Calculated properties

WCrB2 (I41md), (110) surface, 4.3 Å film by PBEsol+DMFT => largest lasting moment of a d shell in the paramagnet 0.360 μB, largest instantaneous moment of a d shell 1.980 μB, mass enhancement of the quasiparticles 1.286